DFT results

## tetragonal Sc₄TaCo₅ in P4/mmm
DFT (r2SCAN) results
mean Bader charge on scandium atoms: 1.44 e
mean Bader charge on tantalum atoms: 0.95 e
mean Bader charge on cobalt atoms: -1.34 e

## monoclinic Ba₂Pd₆SnGe in C2/m
DFT (r2SCAN) results
real relative permittivity (n² − k²) at 633 nm: 1.8
imaginary part of the dielectric constant at a wavelength of 633 nm: 16

## monoclinic Ag₂MnO₂(PO₄) in C2/m
r²SCAN+U results
magnetic moment per atom: 0.20 μ_B/atom

## tetragonal AgCu₂SbSe₄ in I4̄2m
DFT (r2SCAN) results
reflectance at a wavelength of 450 nm: 36 %
reflectance at a wavelength of 550 nm: 31 %
reflectance at a wavelength of 633 nm: 30 %
reflectance at a wavelength of 650 nm: 29 %

## hexagonal Sc₆PtBi₂ in P6̄2m
DFT (r2SCAN) results
density of states at the Fermi energy including spin-orbit interaction: 0.68 per eV per atom

## hexagonal BaAsN in P6̄m2
r²SCAN+rVV10 results
bulk modulus B0: 41 GPa

## trigonal Cs₂KAt₃ in P3̄m1
r²SCAN+rVV10 results
electron effective mass in the ab plane: 0.30 m_e
electron effective mass along c: 0.29 m_e

## orthorhombic RbBaPO₄ in Pnma
DFT (r2SCAN) results
VB1–VB2 splitting: 0.00 eV

## C4H4N2O2 in Pbca
r²SCAN+rVV10 results
formation energy relative to the convex hull: 373 meV atom⁻¹
E_coh: 4.82 eV atom⁻¹
theoretical density: 1.62 g/cm^3

## YAu3Zn3 in R-3
DFT (r2SCAN) results
Au–Zn nearest-neighbor distance: 2.62 Å
Y–Au nearest-neighbor distance: 2.93 Å

## tetragonal Ti₄Sn₂N in I4/mmm
DFT (r2SCAN) results
reflectance at a wavelength of 450 nm: 48 %
reflectance at a wavelength of 550 nm: 47 %
reflectance at a wavelength of 633 nm: 49 %
reflectance at a wavelength of 650 nm: 49 %

## tetragonal La₂Pt₂Sb in P4/mbm
DFT (r2SCAN) results
N_5d(EF) of La in states/(eV·La atom): 0.64
N_4f(EF) of La in states/(eV·La atom): 0.090
N_5d(EF) of Pt in states/(eV·Pt atom): 0.21
N_5s(EF) of Sb in states/(eV·Sb atom): 0.023
N_5p(EF) of Sb in states/(eV·Sb atom): 0.54

## monoclinic IrSbBr₆ in C2
r²SCAN+rVV10 results
mh* (DOS): 1.9 m_e
effective DOS Nv (T = 300 K): 6.3e+19 per cm³
VB1–VB2 splitting: 0.72 eV

## Ti2IrCu in Fm-3m
DFT (r2SCAN) results
density of states at the Fermi energy including spin-orbit interaction: 1.01 per eV per atom
cohesion energy calculated with SO coupling: 5.45 eV atom⁻¹

## trigonal RbSrInCl₆ in P3̄1c
r²SCAN+rVV10 results
EFG Vzz (Cl): 10.7 ×10²¹ V/m²
(Vxx − Vyy)/Vzz at the Cl site: 0.31
Cl NQCC (absolute value): 21.1 MHz
highest-frequency Cl NQR line: 10.7 MHz

## monoclinic RbYI₄ in C2/c
r²SCAN+rVV10 results
formation energy relative to the convex hull: 61 meV atom⁻¹
E_coh: 3.44 eV atom⁻¹
theoretical density: 3.42 g/cm^3
formation energy with SOC: -1.591 eV atom⁻¹

## tetragonal Mg₃AgAu₂ in P4/mmm
DFT (r2SCAN) results
interband contribution to ε2 at 0.5 eV: 37
interband contribution to ε2 at 0.75 eV: 28
interband contribution to ε2 at 1 eV: 24
interband contribution to ε2 at 1.25 eV: 25
interband contribution to ε2 at 1.5 eV: 21
interband contribution to ε2 at 2 eV: 14

## orthorhombic SrCu₂GaSi in Imm2
DFT (r2SCAN) results
remark: metallic, and in good metals electrons carry most of the heat
K/G: 1.85
longitudinal wave speed cL: 4.86 km/s
transverse sound velocity: 2.72 km/s
mean acoustic wave velocity: 3.03 km/s
Debye temp.: 344 K
amorphous limit of the lattice thermal conductivity: 0.83 W m⁻¹ K⁻¹

## tetragonal LaCrAl₅ in P4/mmm
DFT (r2SCAN) results
ΔEf: -0.17 eV atom⁻¹

## LaYbSn in I4/mmm
DFT (r2SCAN) results
mean Bader atomic volume of lanthanum: 27.8 Å3
mean Bader atomic volume of ytterbium: 23.3 Å3
mean Bader atomic volume of tin: 45.8 Å3

## tetragonal CrPd₁₂Sn₃ in P4/mmm
DFT (r2SCAN) results
electronic density of states at the Fermi level N(EF): 0.55 per eV per atom

## tetragonal CaHf(AsO₄)₂ in I4̄m2
DFT (r2SCAN) results
mean Bader atomic volume of calcium: 10.3 Å3
mean Bader atomic volume of hafnium: 9.9 Å3
mean Bader atomic volume of arsenic: 7.6 Å3
mean Bader atomic volume of oxygen: 13.9 Å3

## monoclinic MnCoP₂ in P2₁/m
DFT (r2SCAN) results
Mn–P nearest-neighbor distance: 2.22 Å
Co–P nearest-neighbor distance: 2.23 Å

## C22H24Er2O16 in P-1
r²SCAN+rVV10 results
mean Bader charge on erbium atoms: 2.32 e
mean Bader charge on hydrogen atoms: 0.25 e
mean Bader charge on carbon atoms: 0.45 e
mean Bader charge on oxygen atoms: -1.29 e